DFT results

* gas-phase reaction MoF6 + H2 → MoHF5 + HF: transition-state theory on r2SCAN-D4//PBE0-D3(BJ) (remark: not checked against measurements) log10 k_eff (s⁻¹) per molecule at 100 Pa co-reactant pressure and 200 °C -13.0, log10 k_eff (s⁻¹) per molecule at 100 Pa co-reactant pressure and 300 °C -10.0, log10 k_eff (s⁻¹) per molecule at 100 Pa co-reactant pressure and 400 °C -7.8
* nitrogen vacancy near the Si₄O₅N₂/Si(001) interface, 2.1 Å into the amorphous Si4O5N2 from interface 1, at a site bonded to 3 Si, Fermi level at the VBM of Si, against N2 molecules: DFT (r2SCAN) (remark: one site in one model; includes a wider rearrangement of the stack; not converged with the cell's size; not checked against measurements) formation energy (q = -1) 4.57 eV
* amorphous SiO2 with 4.1 OH per nm², etch step (*O)3Si(OH) + HF(g) + H2O(g) → (*O)2SiF(OH) + *OH + H2O(g) (HF breaking the Si-O back bond, with H2O as the proton's relay), at a site where one Si atom starts bonded to O at 1.59, O at 1.61, O at 1.64, O at 1.65 Å, 1.45 nm² cell: r2SCAN+rVV10 (remark: one patch of a glass that a learned potential made; one site of one small amorphous model; the surface is metastable, as it has a lower form) length of the newly formed Si-F bond in the product 1.58 Å, length of the newly formed O-H bond in the product 0.97 Å
* amorphous In-Zn oxide (In:Zn = 1:1), O atom (neighbours Zn at 2.02 Å (which has 3 O), Zn at 2.03 Å (5 O), In at 2.06 Å (5 O), In at 2.15 Å (5 O); 2.67 Å from the defect) at an O vacancy (charge 0; the missing O was bonded to 3 In and 1 Zn; nearest metals Zn at 1.8 Å, In at 2.0 Å, In at 2.5 Å, In at 2.7 Å and Zn at 2.8 Å): LAK ΔSCF on r2SCAN geometries (remark: not checked against measurements; a learned potential made the glass) ΔE_B(O 1s) with respect to the pristine-film O average 0.20 eV